First-principles data

## Co2ZnSi (space group P4/mmm)
DFT (r2SCAN) results
calculated density: 8.05 g/cc
formation energy with respect to competing phases: -4 meV per atom
cohesive energy: 4.17 eV/atom
D(E_F): 0.24 per eV per atom

## Ni2InGe (space group P21/m)
DFT (r2SCAN) results
calculated density: 8.35 g/cc
formation energy with respect to competing phases: 48 meV per atom
cohesive energy: 4.10 eV/atom
D(E_F): 0.39 per eV per atom

## Y3SiN2 (space group P63/mmc)
DFT (LDA) results
calculated density: 5.36 g/cc
formation energy with respect to competing phases: 128 meV per atom
D(E_F): 0.17 per eV per atom

## Bi7ReSb24Se48 (space group Cm)
r²SCAN+rVV10 results
calculated density: 6.12 g/cc
formation energy with respect to competing phases: 57 meV per atom
cohesive energy: 3.05 eV/atom
D(E_F): 0.00 per eV per atom

## FeCo5 (space group Cmmm)
DFT (r2SCAN) results
calculated density: 8.73 g/cc
formation energy with respect to competing phases: 10 meV per atom
cohesive energy: 4.78 eV/atom
D(E_F): 0.79 per eV per atom

## UCr2Al20 (space group Fd-3m)
DFT (r2SCAN) results
calculated density: 3.99 g/cc
formation energy with respect to competing phases: -25 meV per atom
cohesive energy: 3.81 eV/atom
D(E_F): 0.47 per eV per atom

## Pr2Ni2Hg (space group Cmmm)
DFT (r2SCAN) results
calculated density: 9.02 g/cc
formation energy with respect to competing phases: -22 meV per atom
D(E_F): 0.74 per eV per atom

## Cu4Ge (space group I4/m)
DFT (r2SCAN) results
calculated density: 8.92 g/cc
formation energy with respect to competing phases: 20 meV per atom
cohesive energy: 3.87 eV/atom
D(E_F): 0.25 per eV per atom

## Sc6S5 (space group R-3m)
DFT (r2SCAN) results
calculated density: 3.46 g/cc
formation energy with respect to competing phases: 65 meV per atom
cohesive energy: 5.41 eV/atom
D(E_F): 0.50 per eV per atom

## Zr6ON5 (space group C2/m)
r²SCANh results
calculated density: 7.30 g/cc
formation energy with respect to competing phases: 71 meV per atom

## Ti8CN4 (space group P-4m2)
DFT-PBEsol results
calculated density: 5.03 g/cc
formation energy with respect to competing phases: 56 meV per atom
D(E_F): 0.57 per eV per atom

## ZnMnTeO6 (space group P312)
r²SCAN+U+rVV10 results
calculated density: 5.99 g/cc
formation energy with respect to competing phases: -9 meV per atom